DFT results

At the r2SCAN meta-GGA level, the Pd$_{\mathrm{Ag}}$ defect (next to 9 Ag and 3 Al) in Ag$_{2}$Cu$_{3}$Al$_{2}$ (space group P3m1, No. 156) (x_Pd = 6.25%) shows a unit cell dimension a of 2.789 angstrom, a c of 29.62 angstrom, an average bond length at the dopant site (12 nearest neighbors) of 2.816 angstrom and a per-atom volume change ΔV/V$_{0}$ of -0.308 %.
At the r2SCAN meta-GGA level, Rh substituting for Sn in A15 V3Sn (space group Pm-3n) (25% Rh) shows a unit cell dimension a of 4.887 angstrom, an average bond length at the dopant site (12 nearest neighbors) of 2.680 angstrom and a per-atom volume change ΔV/V$_{0}$ of -2.892 %.
At the GGA-PBEsol level, SrPd (space group C2/m, No. 12) shows a unit cell dimension a of 7.721 angstrom, a unit cell dimension b of 4.458 angstrom, a c of 7.986 angstrom, a volumetric mass density of 4.948 g/cc, a mean nearest-neighbor separation of 2.877 angstrom and a mean Pd–neighbor distance (3 nearest neighbors) of 2.574 angstrom.
According to r2SCAN meta-GGA, MnCo$_{2}$Sn (space group P4/mmm, No. 123) has a unit cell dimension a of 4.131 angstrom and a c of 3.114 angstrom.
According to HSE06 hybrid DFT, the Mg$_{\mathrm{Hg}}$ defect in HgTe (space group P3$_{2}$21, No. 154) (x_Mg = 16.7%) has a unit cell dimension a of 4.620 angstrom, an average bond length at the dopant site (2 nearest neighbors) of 2.822 angstrom and a per-atom volume change ΔV/V$_{0}$ of -0.404 %.
At the GGA-PBEsol level, Heusler MnNi2Sb (space group Fm-3m) shows a unit cell dimension a of 5.970 angstrom. Measurements on MnNi2Sb (Fm-3m) find a = 6.027 Å (L2_1 Heusler austenite).
At the r2SCAN meta-GGA level, S substituting for Cl in CsClF2 (space group C2/m) (1 in 8) shows a unit cell dimension a of 8.473 angstrom, a unit cell dimension b of 4.974 angstrom, a c of 5.504 angstrom, an average bond length at the dopant site (2 nearest neighbors) of 1.840 angstrom and a per-atom volume change ΔV/V$_{0}$ of -0.735 %.
According to r2SCAN meta-GGA, the Pb$_{\mathrm{Ga}}$ defect in TaPt$_{9}$Ga$_{2}$ (space group P4/mmm, No. 123) (1 in every 8 substituted) has a unit cell dimension a of 3.952 angstrom, a c of 11.83 angstrom, an average bond length at the dopant site (12 nearest neighbors) of 2.878 angstrom and a per-atom volume change ΔV/V$_{0}$ of 1.294 %.